Simulation summary

Q: What does LDA give for Ga2Te2S3 (space group C2/m)?
A: The mean electron effective mass is 0.27 electron masses.

Q: What does GGA-PBEsol give for Rb6BiAsS8 (space group P-43m)?
A: The mean electron effective mass is 0.69 electron masses.

Q: What does LDA give for the Na-Nb-Rh-In compound NaNbRhIn (space group F-43m) (remark: doubtful)?
A: The mean electron effective mass is 0.16 electron masses.

Q: What does r²SCAN give for ZnHgSe2 (zinc mercury selenide) (space group Cm)?
A: The mean electron effective mass is 0.04 electron masses.

Task: estimate the rVV10 result for Ca6SO2Cl6 (space group P-31m).
Answer: mean electron effective mass 0.83 electron masses

Task: estimate the optB88-vdW result for YAlN2 (yttrium aluminum nitride) (space group Pna21).
Answer: mean electron effective mass 0.83 electron masses

Task: estimate the r2SCAN+D3(BJ) result for a nanosheet of BaBi2F12 (barium bismuth fluoride) (space group P-1) (N = 2 layers).
Answer: mean electron effective mass 1.11 electron masses

Task: estimate the GGA-PBEsol result for Cs2ThIBr5 (space group I4mm).
Answer: mean electron effective mass 1.41 electron masses

Q: What does HSE03 give for Na2BeGeSe4 (space group I-4) (remark: doubtful)?
A: The mean electron effective mass is 0.28 electron masses.

Task: estimate the MS-PBEl result for WMoS4 (tungsten molybdenum sulfide) (space group Pc) (remark: doubtful).
Answer: mean electron effective mass 0.66 electron masses

Q: What does r²SCAN give for KSrBr3 (potassium strontium bromide) (space group Cmcm)?
A: The mean electron effective mass is 0.37 electron masses.

Task: estimate the GGA-PBEsol result for MgAg2SiTe4 (space group I-42m).
Answer: mean electron effective mass 0.09 electron masses

Q: What does GGA-PBEsol give for yttrium disulfide (space group C2/m)?
A: The mean electron effective mass is 0.40 electron masses.

Q: What does HSE12 give for Sb6S2Te7 (space group C2/m)?
A: The mean electron effective mass is 0.19 electron masses.

Task: estimate the r²SCAN result for Hg2Zn3Se2Te3 (space group R3m).
Answer: mean electron effective mass 0.04 electron masses

Q: What does LDA give for SrTe3 (strontium telluride) (space group P-421m)?
A: The mean electron effective mass is 0.18 electron masses.

Task: estimate the LDA result for a nanosheet of Al2S2Se (space group C2/m) (N = 2 layers) (remark: doubtful).
Answer: mean electron effective mass 0.29 electron masses

Task: estimate the mBEEF result for YHI2 (space group R3m) (remark: doubtful).
Answer: mean electron effective mass 0.94 electron masses

Task: estimate the r2SCAN+D3(BJ) result for SbSeCl (space group C2/m).
Answer: mean electron effective mass 0.36 electron masses

Task: estimate the GAM result for a nanosheet of AgNCO (space group P21/m) (N = 2 layers).
Answer: mean electron effective mass 1.44 electron masses

Task: estimate the r²SCAN result for Cd4Zn6SeS3Te6 (space group Cm).
Answer: mean electron effective mass 0.12 electron masses

Task: estimate the rVV10 result for a sheet of CoO8Cl2 (space group R-3) (2 layers) (remark: doubtful).
Answer: mean electron effective mass 6.67 electron masses

Q: What does HSEsol give for a nanosheet of Th2S2SeH2 (space group R-3m) (1-layer slab)?
A: The mean electron effective mass is 0.53 electron masses.

Q: What does MS0 give for NaSnF2Br (space group P21/m)?
A: The mean electron effective mass is 0.79 electron masses.